Q: What does HSE06+D3(BJ)//r²SCAN+rVV10 give for Pd4 cluster adsorbed on monolayer MoSe2 (no reaction with the surface) (remark: the same calculation in r2SCAN+rVV10 missed its lab check)?
A: The energy of the heaped or upright form less the flat-lying form is 0.17 eV.